4H-germanium, (0001)-oriented surface, H-terminated 13.3 Å slab | rSCAN | electron affinity χ: 4.0 eV
gallium phosphide, (110)-oriented surface, film 3.8 angstroms in thickness | MS2 | electron affinity χ: 3.7 eV [experiment: electron affinity 3.45 eV (single crystal, (110) face, cleaved surface, approximate preliminary value, photoemission)]
InSbSe3, 2D slab | DFT (PBEsol) (remark: doubtful) | electron affinity χ: 5.1 eV
skippenite (Bi2Se2Te) (space group R-3m, rhombohedral), 2D slab, 2-layer slab | PBE+D3(BJ) | electron affinity χ: 4.8 eV
rucklidgeite (PbBi2Te4), 2D slab, 1L | optB88-vdW | electron affinity χ: 4.6 eV
GaBP2 (space group P3m1), (11-20) surface, 7.0 Å film | SCAN | electron affinity χ: 4.2 eV
chalcopyrite copper gallium diselenide, (110)-oriented surface, film 6.0 angstroms in thickness | DFT (PBE) | electron affinity χ: 4.5 eV [experiment: CuGaSe2 (I-42d): electron affinity 4 eV]
Sb4SSe2Te3, 2D slab | HSE06 hybrid DFT (remark: doubtful) | electron affinity χ: 4.5 eV
wurtzite boron phosphide (space group P63mc, hexagonal), (11-20)-oriented surface, film 11.2 angstroms in thickness | DFT (PBEsol) | electron affinity χ: 4.6 eV
WMoS4, 2D slab | HSE06 hybrid DFT (remark: doubtful: the step to a band edge, which was taken from another method's bands, may not hold here) | electron affinity χ: 5.9 eV
3R-molybdenum disulfide (space group R3m, rhombohedral), 2D slab, 3-layer slab | PBE0@PBE (remark: doubtful) | electron affinity χ: 3.5 eV [experiment: MoS2 (P63/mmc): electron affinity 4 eV]
zinc-blende TiC (space group F-43m), (110) surface, 8.3 Å film | HSE06 hybrid DFT (remark: doubtful: the step to a band edge, which was taken from another method's bands, may not hold here) | electron affinity χ: 3.1 eV
tetragonal copper(I) iodide, 2D slab, 3-layer slab | PBEsol+D3(BJ) | electron affinity χ: 3.0 eV [experiment: CuI (F-43m): electron affinity 3 eV]
silicon, (111)-oriented surface, H-terminated 18.8 Å slab | WC | electron affinity χ: 3.9 eV
orpiment (arsenic trisulfide) (space group P21/c, monoclinic), 2D slab, 2-layer slab | HSE06@PBE | electron affinity χ: 3.5 eV
rock-salt RbBr (space group Fm-3m), (110) surface, 12.4 Å film | DFT-LDA | electron affinity χ: 2.1 eV